Computed values

| Compound | Space group | System | Theory | Remark | Result |
|---|---|---|---|---|---|
| amorphous In-Ga-Zn-O (In:Ga:Zn = 2:1:1) | - | Ga atom (neighbours O at 1.87, 1.93, 2.02, 2.03, 2.05 and 2.24 Å; nearest metal In at 2.83 Å), defect-free, quenched sample 1 | r²SCAN ΔSCF | not checked against measurements; a learned potential made the glass | core-level Ga 2p binding-energy shift (relative to its element's mean in the defect-free film) -0.13 eV |
| dissociative attachment process e + SiF4 → F + SiF3⁻ in the gas phase | - | - | ωB97M-V//ωB97X-D3(BJ) | not checked against measurements | thermochemical threshold energy at 0 K 4.47 eV |
| Si(100)-(2×1):H with one H per dimer atom | - | reaction EtOH → OEt* + H* (by O-H scission, opening one of the surface's Si-Si bonds; EtOH = ethanol), 1.18 nm² cell, gas at 10 Pa | transition-state theory on rev-vdW-DF2//r²SCAN+rVV10 | this method missed its lab check on sticking probabilities | log10 of the net rate per site in s⁻¹, ignoring competing reactions (150 °C) -9.2; log10 of the net rate per site in s⁻¹, ignoring competing reactions (250 °C) -7.3; log10 of the net rate per site in s⁻¹, ignoring competing reactions (350 °C) -6.1; log10 of the net rate per site in s⁻¹, ignoring competing reactions (450 °C) -6.0 |
| Co(0001) + adatom | - | reaction Co(PF3)2* → Co(PF3)2(g) at the added Co atom (originally bonded to 3 Co), 1.31 nm² cell | rev-vdW-DF2//r²SCAN+rVV10 | not checked against measurements; a state may be metastable | desorption energy of the etch product 3.40 eV |
| Cu(111) (clean surface) | - | C atom (bonded to 3 H and Si) of intact adsorbed SiH3Me, coverage 1.14 per nm² | RPBE ΔSCF on r²SCAN+rVV10 geometries | not checked against measurements | core-level C 1s binding-energy shift (relative to C bonded to 3 H and Si in gaseous SiH3Me, after adding the adsorbate-free surface's work function) -1.74 eV |
| O vacancy near the interface of SiO2 on both polar faces of 4H-SiC | - | 5.0 Å into the amorphous SiO2 from interface 1, the Si face, (0001), of 4H-SiC against SiO2, at a site bonded to 2 Si | HISS | one site in one model; shallow levels aren't counted | stable charge with the Fermi level at the VBM of 4H-SiC 2 e; stable charge with the Fermi level at the CBM of 4H-SiC 0.00 e |
| amorphous InGaZnO4 of low density (4.75 g/cm³) | - | O atom (bonded to 1 In, 1 Ga and 1 Zn; to 2 In, 1 Ga and 1 Zn without the defect; 3.86 Å from the defect) at an O vacancy holding two H (charge +2; as one H on metal and a hydroxyl; the missing O was bonded to 2 In and 1 Zn; nearest metals In at 2.0 Å, Zn at 2.5 Å, Zn at 2.8 Å, Zn at 3.7 Å and Ga at 4.0 Å) | r2SCAN | not checked against measurements; a learned potential made the glass; includes a lasting rearrangement of the glass; without the cell's charged background, about 0.2 eV higher per unit of positive charge; with the core hole its sign may differ | initial-state O 1s binding-energy shift (relative to its element's mean in the defect-free film) 0.74 eV; initial-state O 1s binding-energy shift (relative to the same atom without the defect) 0.72 eV |
| dissociative ionization of gaseous CoF(NH2) by electron impact to give CoF + NH2⁺ + 2 e⁻ | - | - | ωB97M-V//ωB97X-D3(BJ) | not checked against measurements; a ground state's spin is unsure; spin-contaminated | thermochemical threshold energy at 0 K 14.55 eV |
| CaBe2Ge2-type SrPt2As2 | - | r2SCAN structure | LAK + Boltzmann transport with a constant mean free path | the same calculation in r2SCAN missed its lab check; so anisotropic that a polycrystal's value can lie far from the mean | apparent carrier density from the size of the mean Hall coefficient at 295 K 3.17 ×10²² cm⁻³; Hall mobility at 295 K per nm of mean free path 1.27 cm²/(V s) |
| CHCHCCH/Ru(10-15) | - | - | rev-vdW-DF2 | this method missed its lab check | formation energy (against CH4(g) and H2(g)) 3.16 eV |
| amorphous Al2O3 with 7.2 OH/nm² | - | reaction [C6H5N]H* + HfCl4 → [C6H5N]HfCl3* + HCl at a full inhibitor layer of aniline (bound by aniline + OH* → C6H6N* + H2O; 4.5 per nm²), less one molecule per cell,, 1.11 nm² cell | optB88-vdW//r²SCAN+rVV10 | not checked against measurements; one patch of a glass that a learned potential made; the slab has a lower form | transition-state energy (relative to the separated reactants) 0.32 eV; activation barrier (from the adsorbed state) 1.68 eV; reaction energy (from the separated reactants to the adsorbed products) 0.00 eV; reaction energy (from the separated reactants to the separated products) -0.39 eV |
| HMe-amd adsorbed on Si-terminated NiSi2(111) | - | HMe-amd: N,N'-dimethylacetamidine | detailed balance with unit sticking on r²SCAN+rVV10//rev-vdW-DF2 | the same calculation in rev-vdW-DF2 missed its lab check on binding energies | log10 of the desorption rate constant in s⁻¹ (200 °C) 1.6; log10 of the desorption rate constant in s⁻¹ (300 °C) 4.4; log10 of the desorption rate constant in s⁻¹ (400 °C) 6.4 |
| BN | F-43m | C replacing B (C_{B}), charge 0, spin 1/2, about C3v symmetry | HSE06 | this charge is never the stable one | net spin on all the B atoms 0.18 electrons; net spin on all the C atoms 0.55 electrons; net spin on all the N atoms 0.27 electrons |
| gas-phase abstraction Ru(EtCp)2 + OH → Ru(cyclo[C(CH2CH2)CHCHCHCH])(EtCp) + H2O | - | - | PBE0-D3(BJ)//ωB97X-D3(BJ) | the same calculation in ωB97M-V missed its lab check on transition metals' reaction enthalpies | reaction enthalpy at 298 K -70.8 kJ/mol |
| amorphous In-Ga-Zn-O (In:Ga:Zn = 5:1:6) | - | O atom (bonded to 2 In and 2 Zn; 3.88 Å from the defect) at an O vacancy (charge +2; the missing O was bonded to 1 In and 3 Zn; nearest metals Zn at 2.0 Å, In at 2.3 Å, Zn at 2.4 Å, Zn at 2.5 Å and In at 3.6 Å) | r2SCAN | such values missed their lab check; a learned potential made the glass | quadrupole coupling C_Q of ¹⁷O -3.08 MHz; field-gradient asymmetry η 0.21 |
| ZrCl4 adsorbed on TiN(111), with a full layer of O in the places of the next N | - | coverage 1.08 per nm², reacted: split into ZrCl3 (on O) and Cl (on Ti), 1 Zr-Cl bond opened | r²SCAN+rVV10 | not checked against measurements; an idealized termination; other products may be lower | reactive adsorption energy from the gas (negative if exothermic) -1.63 eV |
| CH3NH2* dissociation into CH3* and NH2* on the Ni/Si-terminated NiSi(111) surface | - | - | rev-vdW-DF2 | not checked against measurements | reaction energy (each species adsorbed separately) -1.07 eV |
| WC (tungsten carbide) | P-6m2 | isolated [0001] nanowire with a diameter of 0.61 nm, made, 8 atoms per repeat, as W4C4 | RPBE on rescaled r²SCAN geometries | partly reconstructed from the ideal cut; functionals differ widely on its moments | largest atomic magnetic moment 0.40 μB; lowest atomic magnetic moment (negative if opposed to the largest) -0.12 μB; net sum of the atomic magnetic moments (per 8-atom cell) 0.73 μB |
| CoO (cobalt oxide) | R3m | - | rev-vdW-DF2 | has imaginary modes; open d shells are described poorly without a U; on a k-mesh that can miss the band edges | theoretical band gap 0.00 eV |
| Ir(CH3C(CH2)CH3)F5(ads) on IrAl(110) (Al/Ir termination) | - | - | rev-vdW-DF2 | - | net Bader charge on the adsorbate -1.75 e; work function change on adsorption (one adsorbate per 1.79 nm²) -0.01 eV; highest harmonic wavenumber of the adsorbate 3083 cm-1 |
| amorphous TiO2 with 4.1 OH/nm² | - | reaction C2H3O2* + H2O → AcOH + OH* at a full inhibitor layer of acetic acid (bound by AcOH + OH* → C2H3O2* + H2O; 4.1 per nm²), 1.46 nm² cell | HSE06-D3(BJ)//r²SCAN+rVV10 | r2SCAN+rVV10 missed its lab check on layers' densities and losses; one patch of a glass that a learned potential made | transition-state energy (relative to the separated reactants) -0.64 eV; reaction energy (from the separated reactants to the adsorbed products) -0.70 eV; reaction energy (from the separated reactants to the separated products) 0.54 eV; desorption energy of the gaseous product 1.24 eV |
| quartz (SiO2) | P3_221 | Fe interstitial (Fe_{i}), charge +2, spin 2, about C1 symmetry, nucleus: O with 2 Si at 1.64 to 1.68 Å and 1 Fe at 2.31 Å, 2.31 Å from the atom with the most spin | DD-PBE0 on HSE06 geometries | the sign means little, as η is near 1 | quadrupole coupling eQVzz/h of ¹⁷O 4.78 MHz |
| SiF2I* → SiF2* + I* on the Si-terminated TaSi2(10-12) surface | - | - | harmonic transition-state theory on RPBE//rev-vdW-DF2 | the surface itself rearranges | log10 of the backward rate constant in s⁻¹ (300 °C, per site at unit coverages) 10.2 |
| MoO2(CH3)Cl* fragmentation step giving MoO2Cl* + CH3* on an Mo(111) slab | - | - | harmonic transition-state theory on r²SCAN+rVV10//rev-vdW-DF2 | the same calculation in rev-vdW-DF2 missed its lab check on barriers | log10 of the forward rate constant in s⁻¹ (200 °C) 12.5; log10 of the forward rate constant in s⁻¹ (300 °C) 12.5; log10 of the forward rate constant in s⁻¹ (400 °C) 12.6; log10 of the backward rate constant in s⁻¹ (300 °C, per site at unit coverages) 9.0 |
| free-standing ZrO2 slab (parent phase: polar orthorhombic Pca21, orientation: (001), cation layers: 4) | - | polar axis c, with 2 H2O taken up on each face and 1 × (H⁺ taken off on the positive face and H⁺ added on the negative face) per 27 Å² cell | one-shot HSE06 on r²SCAN+rVV10 orbitals and geometries | not checked against measurements; sensitive to the arrangement of H; the k-mesh can miss a band edge | ionisation energy (polarization's positive face) 6.82 eV; ionisation energy (polarization's negative face) 6.42 eV; electron affinity (polarization's positive face) 1.17 eV; electron affinity (polarization's negative face) 0.77 eV; theoretical band gap (counting any surface states) 5.65 eV |
| amorphous In-Ga-Zn-O (In:Ga:Zn = 1:1:4) | - | In atom (neighbours O at 2.09, 2.11, 2.18, 2.24 and 2.31 Å; nearest metal Zn at 3.09 Å; 5.22 Å from the defect) at an O vacancy (charge +1; the missing O was bonded to 2 Ga and 2 Zn; nearest metals Ga at 1.8 Å, Ga at 1.9 Å, Zn at 2.5 Å, Zn at 2.7 Å and Zn at 3.3 Å) | r2SCAN | not checked against measurements; a learned potential made the glass; it may ionize in a larger cell; this method's Ga and In couplings were 30 to 70% too small in two measured radicals; the isotropic part lacks core polarization; this form is never the stable one in HSE06 | isotropic ¹¹⁵In hyperfine coupling 186 MHz; principal ¹¹⁵In hyperfine value (smallest in size) 184 MHz; principal ¹¹⁵In hyperfine value (middle in size) 184 MHz; principal ¹¹⁵In hyperfine value (largest in size) 190 MHz |
| Mg3Au intermetallic | P6_3/mmc | r2SCAN structure | r²SCAN+SOC + Boltzmann transport with a constant relaxation time | the same calculation in r2SCAN missed its lab check on Hall coefficients for a constant mean free path | ordinary weak-field Hall coefficient at 295 K (negative if electron-like) (field along a) 1.87 ×10⁻¹⁰ m³/C; ordinary weak-field Hall coefficient at 295 K (negative if electron-like) (field along c) 2.20 ×10⁻¹⁰ m³/C; ordinary weak-field Hall coefficient at 295 K (negative if electron-like) (averaged over directions) 1.98 ×10⁻¹⁰ m³/C |
| transition structure for formation of MoO(C2H5)Cl3 and Zn(C2H5)Cl via gas-phase ligand exchange of MoOCl4 with Zn(C2H5)2 | - | singlet path | ωB97X-V | - | Zn-Cl distance (forming bond) 2.50 Å; Zn-Cl Mayer bond order (forming bond) 0.24 |
| the gas-phase dissociation BMe2(AsH3) → BMe(AsH3) + CH3 | - | - | ωB97M-V//ωB97X-D3(BJ) | not checked against measurements; a ground state's spin is unsure; the neutral has a lower form | bond dissociation energy at 0 K 3.53 eV |
| amorphous In-Ga-Zn-O (In:Ga:Zn = 1:1:2) | - | O atom (bonded to 1 In and 2 Ga; to 1 In, 2 Ga and 1 Zn without the defect; 3.76 Å from the defect) at interstitial H (charge +1; as a hydroxyl; nearest metals Zn at 2.6 Å, In at 2.6 Å, In at 2.8 Å, Zn at 2.8 Å and Ga at 3.0 Å) | HSE06 on r²SCAN geometries | such values missed their lab check; a learned potential made the glass | quadrupole coupling C_Q of ¹⁷O 5.31 MHz |
| gaseous SeF5 | - | name: selenium pentafluoride | ωB97M-V without VV10//ωB97X-D3(BJ) | - | dipole moment 0.95 D |
| isolated neutral Ar–Mn diatomic system | - | lowest electronic state found, spin-unrestricted | scalar-relativistic r²SCAN | - | expectation value of S² (1.8 Å apart) 8.79; expectation value of S² (2 Å apart) 8.80; expectation value of S² (2.2 Å apart) 8.80; expectation value of S² (2.4 Å apart) 8.79; expectation value of S² (2.6 Å apart) 8.79; expectation value of S² (2.8 Å apart) 8.78 |